DFT results

In2Ti2O7 (C2/m) / r2SCAN / energy of formation -2.62 eV/atom